Computed values

Q: What does DFT (LDA) give for a (010) slab of Rb2P2MnS6 (space group No. 14) (18.3 Å thick)?
A: The magnetic moment is 0.45 μB/atom.

Q: What does hybrid DFT (HSE06) give for AuAsTe (space group C2/m) (remark: doubtful: it includes the strain energy of another functional's geometry)?
A: The formation energy is 0.02 eV per atom.

Q: What does DFT (LDA) give for gallium tin telluride (GaSnTe) (space group No. 166)?
A: The lowest zone-center optical phonon frequency (negative if imaginary) is 34.51 cm^-1.

Task: estimate the DFT (LDA) result for a La-for-Y substitution in YGa3 intermetallic (space group No. 221) (sublattice concentration 1/8) (remark: doubtful).
Answer: density of states within about 0.4 eV of the Fermi energy 0.367 states/eV per atom

Task: estimate the DFT-PBEsol result for a neutral Sn vacancy in lanthanum tin antimonide (La6SnSb) (space group No. 123) (32-atom supercell).
Answer: density of states within about 0.4 eV of the Fermi energy 1.207 states/eV per atom

Task: estimate the hybrid DFT (HSE06) result for Mg3Zn2Sn intermetallic (space group No. 123).
Answer: calculated bandgap energy 0.00 eV

Task: estimate the DFT (r2SCAN) result for a (100) slab of gadolinium copper oxide (Gd2CuO4) (space group No. 139) (7.7 Å thick).
Answer: E_vac − EF 4.61 eV

Q: What does PET-MAD-S 1.6 (machine-learned potential) give for a (010) slab of Ta3Al intermetallic (space group No. 63) (14.2 Å thick)?
A: The surface energy σ is 2.62 J m-2.

Q: What does DFT-PBEsol give for an Au-for-Co substitution in sodium cobalt selenide (Na2CoSe2) (space group No. 72) (sublattice concentration 1/6) (remark: not the ground state)?
A: The cell parameter a is 6.499 angstrom, the b-axis length is 11.88 angstrom, the cell parameter along the c axis is 5.751 angstrom, the mean dopant–neighbour distance over the 4 closest atoms is 2.597 angstrom and the ΔV_atom/V_atom is 1.980 %.

Q: What does MACE-MPA-0 (machine-learned potential) give for Ag6Cu3Al2In intermetallic (space group No. 12)?
A: The formation energy is 0.00 eV per atom.

Task: estimate the rev-vdW-DF2 result for a Te-for-S substitution (site 1 of 4) in Ga5Al3Se4S4 (space group No. 156) (sublattice concentration 1/12) (remark: doubtful: it includes the strain energy of another functional's geometry).
Answer: substitution energy E_sub 1.33 eV

Task: estimate the DFT-PBEsol result for La6C2N (space group No. 12) (remark: without LO-TO splitting).
Answer: highest phonon wavenumber at q = 0 (without LO–TO splitting) 393 cm^-1